DFT results

Q: What does r2SCAN-D4/SMD//B3LYP-D4 give for the oxidation of the Si-Si linkage in Si(SiH3)2(OH)-SiH3 (a molecular model of silicon) in aqueous media with H2O2 as the oxidant (3 more waters included explicitly, 1 mol dm⁻³ etchant, oxidation proceeds stepwise) (remark: this method missed its lab check)?
A: The Δ‡G at 25 °C (greatest increase from the reactants or any preceding local minimum) is 67.1 kJ mol⁻¹ and the base-10 logarithm of the per-bond Eyring rate in s⁻¹ at 25 °C and an etchant concentration of 1 mol L⁻¹ is 1.0.